Task: estimate the MACE-MPA-0 (machine-learned potential) result for Hf3GeN2 (P63/mmc).
Answer: elastic constant C44 118.5 GPa and Poisson's ratio (Hill average) 0.296